{"compound": "amorphous HfO2 with 6.7 OH/nm²", "system": "reaction Si(nBu)(OH)3 → C4H11O3Si* + H* (by O-H scission; Si(nBu)(OH)3 = butyltrihydroxysilane), 1.19 nm² of surface per supercell", "method": "r2SCAN+rVV10", "remark": "one patch of a glass that a learned potential made; other bonds change too", "Bader charge of the reacting Hf atom at the transition state [e]": 2.74, "Bader charge of the reacting H atom at the transition state [e]": 0.67}